Q: What does r²SCAN give for BaMg6Zn2 (space group P4/mmm) (remark: metallic, and in good metals electrons carry most of the heat)?
A: The K/μ is 1.95, the vl is 4.47 km s⁻¹, the S-wave velocity VS is 2.46 km s⁻¹, the mean sound speed is 2.75 km s⁻¹, the characteristic Debye temperature Θ is 282 K and the minimum lattice thermal conductivity κ_min is 0.62 W m⁻¹ K⁻¹.

Q: What does r²SCAN give for ordered ZrSb0.25As0.25P0.5 (space group P-6m2) (remark: metallic, and in good metals electrons carry most of the heat)?
A: The K/μ is 1.65, the vl is 6.02 km s⁻¹, the S-wave velocity VS is 3.49 km s⁻¹, the mean sound speed is 3.87 km s⁻¹, the characteristic Debye temperature Θ is 422 K and the minimum lattice thermal conductivity κ_min is 0.97 W m⁻¹ K⁻¹.

Task: estimate the r²SCAN result for Sc2ZrFeCu2Al3 (space group Amm2) (remark: metallic, and in good metals electrons carry most of the heat).
Answer: K/μ 2.16, vl 5.93 km s⁻¹, S-wave velocity VS 3.17 km s⁻¹, mean sound speed 3.54 km s⁻¹, characteristic Debye temperature Θ 414 K and minimum lattice thermal conductivity κ_min 1.0 W m⁻¹ K⁻¹

Task: estimate the r²SCAN result for CaRuSi2 (space group P2_1/m) (remark: metallic, and in good metals electrons carry most of the heat).
Answer: K/μ 2.02, vl 6.52 km s⁻¹, S-wave velocity VS 3.56 km s⁻¹, mean sound speed 3.97 km s⁻¹, characteristic Debye temperature Θ 451 K and minimum lattice thermal conductivity κ_min 1.1 W m⁻¹ K⁻¹

Q: What does r²SCAN give for CaSnO2S (space group P4mm)?
A: The K/μ is 2.04, the vl is 6.07 km s⁻¹, the S-wave velocity VS is 3.30 km s⁻¹, the mean sound speed is 3.68 km s⁻¹, the characteristic Debye temperature Θ is 426 K and the minimum lattice thermal conductivity κ_min is 1.1 W m⁻¹ K⁻¹.

Q: What does r²SCAN give for Y3AuAl2 (space group P4/mmm) (remark: metallic, and in good metals electrons carry most of the heat)?
A: The K/μ is 2.36, the vl is 4.29 km s⁻¹, the S-wave velocity VS is 2.24 km s⁻¹, the mean sound speed is 2.50 km s⁻¹, the characteristic Debye temperature Θ is 260 K and the minimum lattice thermal conductivity κ_min is 0.59 W m⁻¹ K⁻¹.

Task: estimate the r²SCAN result for VMnIrGa (space group I-4m2) (remark: metallic, and in good metals electrons carry most of the heat).
Answer: K/μ 2.33, vl 4.92 km s⁻¹, S-wave velocity VS 2.57 km s⁻¹, mean sound speed 2.88 km s⁻¹, characteristic Debye temperature Θ 358 K and minimum lattice thermal conductivity κ_min 0.98 W m⁻¹ K⁻¹

Q: What does r2SCAN+U give for Mn2FeF6 (space group P4_2/mnm)?
A: The K/μ is 3.25, the vl is 5.91 km s⁻¹, the S-wave velocity VS is 2.76 km s⁻¹, the mean sound speed is 3.11 km s⁻¹, the characteristic Debye temperature Θ is 395 K and the minimum lattice thermal conductivity κ_min is 1.2 W m⁻¹ K⁻¹.

Task: estimate the r²SCAN result for Sc2Pd5Ga (space group Pbam) (remark: metallic, and in good metals electrons carry most of the heat).
Answer: K/μ 4.84, vl 4.59 km s⁻¹, S-wave velocity VS 1.85 km s⁻¹, mean sound speed 2.09 km s⁻¹, characteristic Debye temperature Θ 248 K and minimum lattice thermal conductivity κ_min 0.73 W m⁻¹ K⁻¹

Task: estimate the r²SCAN result for Zr2S3 (space group P21/m) (remark: metallic, and in good metals electrons carry most of the heat).
Answer: K/μ 1.75, vl 5.09 km s⁻¹, S-wave velocity VS 2.90 km s⁻¹, mean sound speed 3.22 km s⁻¹, characteristic Debye temperature Θ 346 K and minimum lattice thermal conductivity κ_min 0.79 W m⁻¹ K⁻¹

Q: What does r²SCAN give for YScPt4Si2 (space group Amm2) (remark: metallic, and in good metals electrons carry most of the heat)?
A: The K/μ is 2.38, the vl is 4.77 km s⁻¹, the S-wave velocity VS is 2.48 km s⁻¹, the mean sound speed is 2.77 km s⁻¹, the characteristic Debye temperature Θ is 324 K and the minimum lattice thermal conductivity κ_min is 0.83 W m⁻¹ K⁻¹.

Task: estimate the r²SCAN result for ordered CaIr2Ga1.5Al0.5 (space group P-4m2) (remark: metallic, and in good metals electrons carry most of the heat).
Answer: K/μ 3.64, vl 4.26 km s⁻¹, S-wave velocity VS 1.91 km s⁻¹, mean sound speed 2.15 km s⁻¹, characteristic Debye temperature Θ 244 K and minimum lattice thermal conductivity κ_min 0.65 W m⁻¹ K⁻¹

Task: estimate the r2SCAN+rVV10 result for Ta2WSeS5 (space group Cm) (remark: metallic, and in good metals electrons carry most of the heat).
Answer: K/μ 1.55, vl 3.71 km s⁻¹, S-wave velocity VS 2.19 km s⁻¹, mean sound speed 2.42 km s⁻¹, characteristic Debye temperature Θ 268 K and minimum lattice thermal conductivity κ_min 0.62 W m⁻¹ K⁻¹

Q: What does r²SCAN give for Mg2Rh4Pt2B (space group I4/mmm) (remark: metallic, and in good metals electrons carry most of the heat)?
A: The K/μ is 2.38, the vl is 5.28 km s⁻¹, the S-wave velocity VS is 2.74 km s⁻¹, the mean sound speed is 3.06 km s⁻¹, the characteristic Debye temperature Θ is 379 K and the minimum lattice thermal conductivity κ_min is 1.0 W m⁻¹ K⁻¹.

Q: What does r²SCAN give for La2IrPd3Si4 (space group P-4m2) (remark: metallic, and in good metals electrons carry most of the heat)?
A: The K/μ is 2.65, the vl is 4.93 km s⁻¹, the S-wave velocity VS is 2.47 km s⁻¹, the mean sound speed is 2.77 km s⁻¹, the characteristic Debye temperature Θ is 314 K and the minimum lattice thermal conductivity κ_min is 0.80 W m⁻¹ K⁻¹.

Q: What does r²SCAN give for Ba2ErSbO6 (space group Fm-3m)?
A: The K/μ is 1.62, the vl is 6.06 km s⁻¹, the S-wave velocity VS is 3.52 km s⁻¹, the mean sound speed is 3.91 km s⁻¹, the characteristic Debye temperature Θ is 474 K and the minimum lattice thermal conductivity κ_min is 1.2 W m⁻¹ K⁻¹.

Task: estimate the r²SCAN result for Y3Pd2Ag (space group P4/mmm) (remark: metallic, and in good metals electrons carry most of the heat).
Answer: K/μ 2.76, vl 4.20 km s⁻¹, S-wave velocity VS 2.08 km s⁻¹, mean sound speed 2.33 km s⁻¹, characteristic Debye temperature Θ 247 K and minimum lattice thermal conductivity κ_min 0.59 W m⁻¹ K⁻¹

Q: What does r²SCAN give for LaMg5Rh2 (space group Immm) (remark: metallic, and in good metals electrons carry most of the heat)?
A: The K/μ is 2.32, the vl is 4.58 km s⁻¹, the S-wave velocity VS is 2.40 km s⁻¹, the mean sound speed is 2.68 km s⁻¹, the characteristic Debye temperature Θ is 288 K and the minimum lattice thermal conductivity κ_min is 0.68 W m⁻¹ K⁻¹.

Q: What does r²SCAN give for Zr4CuAu (space group P4/mmm) (remark: metallic, and in good metals electrons carry most of the heat)?
A: The K/μ is 2.56, the vl is 4.62 km s⁻¹, the S-wave velocity VS is 2.34 km s⁻¹, the mean sound speed is 2.62 km s⁻¹, the characteristic Debye temperature Θ is 287 K and the minimum lattice thermal conductivity κ_min is 0.70 W m⁻¹ K⁻¹.

Task: estimate the r2SCAN+rVV10 result for Ba3NbP3O (space group Pnma).
Answer: K/μ 2.52, vl 4.05 km s⁻¹, S-wave velocity VS 2.06 km s⁻¹, mean sound speed 2.31 km s⁻¹, characteristic Debye temperature Θ 221 K and minimum lattice thermal conductivity κ_min 0.47 W m⁻¹ K⁻¹

Task: estimate the r²SCAN result for TiTaWIr (space group F-43m) (remark: metallic, and in good metals electrons carry most of the heat).
Answer: K/μ 2.06, vl 5.14 km s⁻¹, S-wave velocity VS 2.79 km s⁻¹, mean sound speed 3.11 km s⁻¹, characteristic Debye temperature Θ 369 K and minimum lattice thermal conductivity κ_min 0.95 W m⁻¹ K⁻¹

Task: estimate the r2SCAN+rVV10 result for Sr2OTe (space group P4/nmm).
Answer: K/μ 2.33, vl 3.97 km s⁻¹, S-wave velocity VS 2.07 km s⁻¹, mean sound speed 2.32 km s⁻¹, characteristic Debye temperature Θ 231 K and minimum lattice thermal conductivity κ_min 0.50 W m⁻¹ K⁻¹

Task: estimate the r²SCAN result for LaGaTeO6 (space group P-31c).
Answer: K/μ 2.44, vl 6.15 km s⁻¹, S-wave velocity VS 3.17 km s⁻¹, mean sound speed 3.55 km s⁻¹, characteristic Debye temperature Θ 445 K and minimum lattice thermal conductivity κ_min 1.2 W m⁻¹ K⁻¹

Q: What does r²SCAN give for Y6RuRh5 (space group Cmmm) (remark: metallic, and in good metals electrons carry most of the heat)?
A: The K/μ is 2.71, the vl is 4.69 km s⁻¹, the S-wave velocity VS is 2.33 km s⁻¹, the mean sound speed is 2.62 km s⁻¹, the characteristic Debye temperature Θ is 288 K and the minimum lattice thermal conductivity κ_min is 0.71 W m⁻¹ K⁻¹.

Q: What does r2SCAN+rVV10 give for Na2TlInSe4 (space group I-4)?
A: The K/μ is 4.03, the vl is 2.55 km s⁻¹, the S-wave velocity VS is 1.10 km s⁻¹, the mean sound speed is 1.24 km s⁻¹, the characteristic Debye temperature Θ is 119 K and the minimum lattice thermal conductivity κ_min is 0.27 W m⁻¹ K⁻¹.

Q: What does r²SCAN give for La2CuZn3 (space group Pmm2) (remark: metallic, and in good metals electrons carry most of the heat)?
A: The K/μ is 3.44, the vl is 3.49 km s⁻¹, the S-wave velocity VS is 1.60 km s⁻¹, the mean sound speed is 1.80 km s⁻¹, the characteristic Debye temperature Θ is 191 K and the minimum lattice thermal conductivity κ_min is 0.47 W m⁻¹ K⁻¹.

Task: estimate the r2SCAN+rVV10 result for La6SiAs2Se3 (space group C2/m) (remark: metallic, and in good metals electrons carry most of the heat).
Answer: K/μ 1.73, vl 4.59 km s⁻¹, S-wave velocity VS 2.62 km s⁻¹, mean sound speed 2.92 km s⁻¹, characteristic Debye temperature Θ 282 K and minimum lattice thermal conductivity κ_min 0.58 W m⁻¹ K⁻¹

Q: What does r2SCAN+U give for Ba3CuFe2O9 (space group P-3m1) (remark: metallic, and in good metals electrons carry most of the heat)?
A: The K/μ is 2.07, the vl is 5.93 km s⁻¹, the S-wave velocity VS is 3.22 km s⁻¹, the mean sound speed is 3.59 km s⁻¹, the characteristic Debye temperature Θ is 462 K and the minimum lattice thermal conductivity κ_min is 1.3 W m⁻¹ K⁻¹.

Q: What does r²SCAN give for YMn2Ga2C (space group P4/mmm) (remark: metallic, and in good metals electrons carry most of the heat)?
A: The K/μ is 1.50, the vl is 5.81 km s⁻¹, the S-wave velocity VS is 3.45 km s⁻¹, the mean sound speed is 3.82 km s⁻¹, the characteristic Debye temperature Θ is 461 K and the minimum lattice thermal conductivity κ_min is 1.2 W m⁻¹ K⁻¹.

Task: estimate the r²SCAN result for Mg3NF3 (space group Pm-3m).
Answer: K/μ 1.29, vl 8.69 km s⁻¹, S-wave velocity VS 5.36 km s⁻¹, mean sound speed 5.92 km s⁻¹, characteristic Debye temperature Θ 801 K and minimum lattice thermal conductivity κ_min 2.2 W m⁻¹ K⁻¹

Task: estimate the r2SCAN+U result for ZnNi4O5 (space group C2/m).
Answer: K/μ 2.09, vl 7.08 km s⁻¹, S-wave velocity VS 3.82 km s⁻¹, mean sound speed 4.27 km s⁻¹, characteristic Debye temperature Θ 605 K and minimum lattice thermal conductivity κ_min 1.9 W m⁻¹ K⁻¹

Q: What does r²SCAN give for Ca2GaSnN (space group P2_1/m) (remark: metallic, and in good metals electrons carry most of the heat)?
A: The K/μ is 1.55, the vl is 4.83 km s⁻¹, the S-wave velocity VS is 2.85 km s⁻¹, the mean sound speed is 3.15 km s⁻¹, the characteristic Debye temperature Θ is 333 K and the minimum lattice thermal conductivity κ_min is 0.74 W m⁻¹ K⁻¹.